Computed values

AM05 gives Se substituting for As (next to 4 Ga) in Ga2AlPAs2 (P3m1) (1 in 8) (remark: doubtful: it includes the strain energy of another functional's geometry) a substitutional energy of 0.35 eV.

DFT (r2SCAN) gives a film with its surfaces parallel to the (112̄0) planes of LiPd (~10 Å thick) a work function Φ of 3.39 eV.

DFT-LDA gives Fe substituting for Ir in A15 V3Ir (Pm-3n) (1 in 8) a substitutional energy of 1.02 eV.

r2SCAN+rVV10 gives Bi₂V₂O₇Cl (P1) (middle one of the dopant pairs) (remark: doubtful: it includes the strain energy of another functional's geometry) a pair interaction energy (negative = attractive) of -0.030 eV.